According to DFT (PBEsol), ordered W0.5Mo0.5O3 (P21) has an average distance between Mo and its 6 nearest neighbours of 1.928 angstrom.